Task: estimate the r²SCAN-D4//ωB97X-D3(BJ) result for the gas-phase dissociative ionization e⁻ + AlBrI2 → AlI2⁺ + Br + 2 e⁻ (remark: not checked against measurements).
Answer: 0 K thermochemical limit for the reaction 11.35 eV

Q: What does r²SCAN-D4//ωB97X-D3(BJ) give for the gas-phase dissociative electron attachment e⁻ + InBr3(NCMe) → InBr2(NCMe)⁻ (as loosely held pieces) + Br (NCMe: acetonitrile) (remark: not checked against measurements)?
A: The 0 K thermochemical limit for the reaction is 0.28 eV.

Task: estimate the PBE0-D3(BJ)//ωB97X-D3(BJ) result for the gas-phase ion-pair formation e⁻ + SiCpCl → SiCp⁺ + Cl⁻ + e⁻ (remark: not checked against measurements).
Answer: 0 K thermochemical limit for the reaction 5.96 eV

Q: What does PBE0-D3(BJ)//ωB97X-D3(BJ) give for the gas-phase dissociative ionization e⁻ + Ru(CO)(CNMe) → Ru(CO) + CNMe⁺ + 2 e⁻ (CNMe: methyl isocyanide) (remark: not checked against measurements; a ground state's spin is unsure)?
A: The 0 K thermochemical limit for the reaction is 13.03 eV.

Task: estimate the r²SCAN-D4//ωB97X-D3(BJ) result for the gas-phase ion-pair formation e⁻ + SnCl3(SMe) → SnCl2(SMe)⁺ + Cl⁻ + e⁻ (remark: not checked against measurements).
Answer: 0 K thermochemical limit for the reaction 7.84 eV

Q: What does CCSD(T)//ωB97X-D3(BJ) give for dissociative ionization of gaseous TeOF into TeO + F⁺ + 2 e⁻ by electron impact (remark: not checked against measurements)?
A: The 0 K thermochemical limit for the reaction is 21.06 eV.

Q: What does ωB97M-V//ωB97X-D3(BJ) give for the gas-phase dissociative ionization e⁻ + TiCp2Me → TiCpMe + Cp⁺ + 2 e⁻ (remark: not checked against measurements)?
A: The 0 K thermochemical limit for the reaction is 12.22 eV.

Q: What does CCSD(T)//ωB97X-D3(BJ) give for the gas-phase dissociative ionization e⁻ + GeMe(OH)3 → GeMe(OH)2⁺ + OH + 2 e⁻ (remark: not checked against measurements)?
A: The 0 K thermochemical limit for the reaction is 11.59 eV.

Task: estimate the ωB97M-V//ωB97X-D3(BJ) result for the gas-phase dissociative ionization e⁻ + InMe2(SiH3) → InMe(SiH3)⁺ + CH3 + 2 e⁻ (remark: not checked against measurements).
Answer: 0 K thermochemical limit for the reaction 8.58 eV

Task: estimate the CCSD(T)//ωB97X-D3(BJ) result for the reaction SiCl₃(NCO)(g) + e⁻ → SiCl₂(NCO)⁺(g) + Cl(g) + 2e⁻ (remark: not checked against measurements).
Answer: 0 K thermochemical limit for the reaction 12.39 eV

Task: estimate the r²SCAN-D4//ωB97X-D3(BJ) result for the gas-phase dissociative ionization e⁻ + AlH2(NEt2) → AlH2⁺ + NEt2 + 2 e⁻ (remark: not checked against measurements).
Answer: 0 K thermochemical limit for the reaction 10.99 eV

Q: What does PBE0-D3(BJ)//ωB97X-D3(BJ) give for the electron-attachment-induced fragmentation of vapor-phase RuF₃Cl into RuF₃⁻ and neutral Cl (remark: not checked against measurements; a ground state's spin is unsure)?
A: The 0 K thermochemical limit for the reaction is -0.30 eV.

Q: What does ωB97M-V//ωB97X-D3(BJ) give for the electron-attachment-induced fragmentation of vapor-phase CaBr₂ into CaBr⁻ and neutral Br (remark: not checked against measurements)?
A: The 0 K thermochemical limit for the reaction is 3.07 eV.

Q: What does CCSD(T)//ωB97X-D3(BJ) give for the gas-phase ion-pair formation e⁻ + Co(allyl)(CO) → Co(allyl)⁻ + CO⁺ + e⁻ (remark: not checked against measurements; a ground state's spin is unsure)?
A: The 0 K thermochemical limit for the reaction is 15.23 eV.

Q: What does r²SCAN-D4//ωB97X-D3(BJ) give for the gas-phase dissociative electron attachment e⁻ + NbO(OMe)2 → Nb(OMe)2⁻ + O (remark: not checked against measurements)?
A: The 0 K thermochemical limit for the reaction is 7.05 eV.

Task: estimate the PBE0-D3(BJ)//ωB97X-D3(BJ) result for the electron-attachment-induced fragmentation of vapor-phase RhCl₄ into RhCl₃⁻ and neutral Cl (remark: not checked against measurements; a ground state's spin is unsure).
Answer: 0 K thermochemical limit for the reaction -2.07 eV

Q: What does B2GP-PLYP-D3(BJ)//ωB97X-D3(BJ) give for the gas-phase dissociative electron attachment e⁻ + AlMeF2 → AlF2⁻ + CH3 (remark: not checked against measurements)?
A: The 0 K thermochemical limit for the reaction is 1.67 eV.

Task: estimate the B2GP-PLYP-D3(BJ)//ωB97X-D3(BJ) result for the gas-phase dissociative ionization e⁻ + InMe2(OSiH3) → InMe(OSiH3)⁺ + CH3 + 2 e⁻ (remark: not checked against measurements).
Answer: 0 K thermochemical limit for the reaction 9.27 eV

Task: estimate the B2GP-PLYP-D3(BJ)//ωB97X-D3(BJ) result for the gas-phase dissociative ionization e⁻ + Al(vinyl)2 → Al(vinyl) + C2H3⁺ + 2 e⁻ (remark: not checked against measurements).
Answer: 0 K thermochemical limit for the reaction 10.86 eV

Q: What does ωB97M-V//ωB97X-D3(BJ) give for the polar dissociation of an isolated SeOF₃ molecule to SeF₃⁺ and O⁻ by electron impact (remark: not checked against measurements)?
A: The 0 K thermochemical limit for the reaction is 9.89 eV.

Task: estimate the ωB97M-V//ωB97X-D3(BJ) result for the gas-phase dissociative ionization e⁻ + Zr(NMe2)(OH) → Zr(OH) + NMe2⁺ + 2 e⁻ (remark: not checked against measurements; a ground state's spin is unsure; spin-contaminated; the ion is taken intact, though it has a lower isomer).
Answer: 0 K thermochemical limit for the reaction 12.49 eV

Q: What does ωB97M-V//ωB97X-D3(BJ) give for dissociative ionization of gaseous C₄H₂ into CHCCC + H⁺ + 2 e⁻ by electron impact (parent molecule: butadiyne)?
A: The 0 K thermochemical limit for the reaction is 18.97 eV.

Task: estimate the PBE0-D3(BJ)//ωB97X-D3(BJ) result for the gas-phase dissociative electron attachment e⁻ + Si(NH2)(NMe2) → Si(NMe2)⁻ + NH2 (remark: not checked against measurements; a ground state's spin is unsure).
Answer: 0 K thermochemical limit for the reaction 3.83 eV

Task: estimate the ωB97M-V//ωB97X-D3(BJ) result for the gas-phase dissociative ionization e⁻ + H3PO3 → PO(OH)2 + H⁺ + 2 e⁻ (parent molecule: phosphonic acid) (remark: not checked against measurements).
Answer: 0 K thermochemical limit for the reaction 17.38 eV

Q: What does B2GP-PLYP-D3(BJ)//ωB97X-D3(BJ) give for dissociative electron attachment to gas-phase Te(CF₃)₂ forming CF₃⁻ and Te(CF₃) (remark: not checked against measurements)?
A: The 0 K thermochemical limit for the reaction is 0.41 eV.

Q: What does B2GP-PLYP-D3(BJ)//ωB97X-D3(BJ) give for the electron-attachment-induced fragmentation of vapor-phase WF₄Cl into WF₄⁻ and neutral Cl (remark: not checked against measurements)?
A: The 0 K thermochemical limit for the reaction is 1.27 eV.

Task: estimate the ωB97M-V//ωB97X-D3(BJ) result for the gas-phase dissociative ionization e⁻ + GeH3(OiPr) → GeH2(OiPr) + H⁺ + 2 e⁻ (remark: not checked against measurements).
Answer: 0 K thermochemical limit for the reaction 16.90 eV

Task: estimate the ωB97M-V//ωB97X-D3(BJ) result for the reaction CaH₂(g) + e⁻ → CaH⁺(g) + H(g) + 2e⁻ (remark: not checked against measurements).
Answer: 0 K thermochemical limit for the reaction 8.22 eV

Task: estimate the r²SCAN-D4//ωB97X-D3(BJ) result for the gas-phase dissociative ionization e⁻ + V(O)Me → VMe⁺ + O + 2 e⁻ (remark: not checked against measurements; a structure keeps a stray imaginary mode).
Answer: 0 K thermochemical limit for the reaction 13.54 eV

Q: What does ωB97M-V//ωB97X-D3(BJ) give for the gas-phase dissociative ionization e⁻ + IrCp(CO)(PMe3) → IrCp(PMe3) + CO⁺ + 2 e⁻ (remark: not checked against measurements)?
A: The 0 K thermochemical limit for the reaction is 17.20 eV.

Q: What does ωB97M-V//ωB97X-D3(BJ) give for the ionizing electron–BH₂(OH) collision producing BH₂ + OH⁺ + 2e in the gas phase (remark: not checked against measurements)?
A: The 0 K thermochemical limit for the reaction is 19.50 eV.

Task: estimate the ωB97M-V//ωB97X-D3(BJ) result for the gas-phase dissociative electron attachment e⁻ + AlCl2(NH2) → AlCl2⁻ + NH2 (remark: not checked against measurements).
Answer: 0 K thermochemical limit for the reaction 2.21 eV